First-principles data

Calculations on AlAu₂Pd₆ (310) (C2/m) with RPBE (remark: on (310), next to Al and Pd) yield an activation barrier Ea for O₂(ads) dissociation calculated with the RPBE functional of 0.082 eV, a RPBE energy of the O₂ dissociation transition state relative to the gas-phase molecule and clean surface of -0.57 eV and a final-state energy EFS for O₂ dissociation (adjacent fragments, RPBE) of -2.67 eV. With RPBE, we obtain for Pd₄Ca₃As₄ (121) (Immm) (remark: on (121), next to As and Ca) an activation barrier Ea for O₂(ads) dissociation calculated with the RPBE functional of 0.104 eV and a final-state energy EFS for O₂ dissociation (adjacent fragments, RPBE) of -4.09 eV. With RPBE, we obtain for Zn₆Ag₆Mg (001) (Immm) (remark: on the MgAg4 side of (001), next to Ag and Mg) an activation barrier Ea for O₂(ads) dissociation calculated with the RPBE functional of 0.13 eV, a final-state energy EFS for O₂ dissociation (adjacent fragments, RPBE) of -3.19 eV and a RPBE energy of the O₂ dissociation transition state relative to the gas-phase molecule and clean surface of -0.99 eV. With RPBE, we obtain for ZnAgZr (101̄2) (P6₃/mmc) (remark: on (10−12), next to Zr) an activation barrier Ea for O₂(ads) dissociation calculated with the RPBE functional of 0.11 eV. Calculations on Cu₇Ge (101̄0) (P6̄m2) with RPBE (remark: on the Cu side of (10−10), next to Cu) yield an activation barrier Ea for O₂(ads) dissociation calculated with the RPBE functional of 0.07 eV and a final-state energy EFS for O₂ dissociation (adjacent fragments, RPBE) of -2.80 eV. With RPBE, we obtain for the (31-1) surface of Pd6Ag3Ge (P21/m) (remark: on (31−1), next to Pd) an activation barrier Ea for O₂(ads) dissociation calculated with the RPBE functional of 0.70 eV, an activation barrier Ea for dissociating gaseous O₂ on the surface, calculated with the RPBE functional of 0.34 eV and a RPBE energy of the O₂ dissociation transition state relative to the gas-phase molecule and clean surface of 0.338 eV.